Calculated properties

| formula | case | theory | remark | result |
|---|---|---|---|---|
| a-HfO2 with an OH site density of 6.7 sites/nm² | HfCl4 adsorbed on a full inhibitor layer of FC6H4NH2 (bound by FC6H4NH2 + OH* → C6H5NF* + H2O; 3.3 per nm²), 1.19 nm² supercell, gas pressure 10 Pa | transition-state theory on r2SCAN+rVV10 | not checked against measurements; it binds more strongly between the inhibitors; one patch of a glass that a learned potential made; rates may be too high at low temperature; with estimated vibrations | log10 of the equilibrium fractional coverage by the intact molecule, ignoring reactions (250 °C) -6.9 |
| a-SiO2 with an OH site density of 4.1 sites/nm² | bis(ethylcyclopentadienyl)ruthenium adsorbed on a full inhibitor layer of (dimethylamino)dimethyl(3,3,3-trifluoropropyl)silane (bound by SiMe2(C2H4CF3)(NMe2) + H* → SiC5H10F3* + C2H7N; 2.1 per nm²), 1.45 nm² supercell, gas pressure 10 Pa | transition-state theory on r2SCAN+rVV10 | not checked against measurements; one patch of a glass that a learned potential made; the slab has a lower form; with estimated vibrations | log10 of the equilibrium fractional coverage by the intact molecule, ignoring reactions (250 °C) -7.4 |
| TiN (100), bare | MoO2Cl2 adsorbed on a full inhibitor layer of butanoic acid (bound by nPrCOOH → C4H7O2* + ½ H2; 5.6 per nm²), less one molecule per cell,, 1.78 nm² supercell, gas pressure 10 Pa | transition-state theory on optB88-vdW//r2SCAN+rVV10 | not checked against measurements; it binds more strongly between the inhibitors; the adsorbed precursor is ionized, so this holds only at about one per cell; with estimated vibrations | log10 of the equilibrium fractional coverage by the intact molecule, ignoring reactions (400 °C) -7.2 |
| bare (110) face of tungsten | H2 adsorbed on a full inhibitor layer of trimethoxy(phenyl)silane (bound by SiPh(OMe)3 → SiC9H13O3* + ½ H2; 1.3 per nm²), 1.48 nm² supercell, gas pressure 10 Pa | transition-state theory on r2SCAN+rVV10 | this method missed its lab check on layers' densities and losses; some of the layer's molecules broke further as it was packed | log10 of the equilibrium fractional coverage by the intact molecule, ignoring reactions (250 °C) -7.7 |